First-principles data

Calculations on FeZn5Hg3Se9 (space group P31m) (intermediate defect pair) with r²SCAN (remark: doubtful) yield a pair association energy (negative favors association) of 0.094 eV. With PET-OMat-S (machine-learned potential), we obtain for Al8IrCu7O16 (space group P2/m) (widely separated impurity pair) a pair association energy (negative favors association) of 0.003 eV.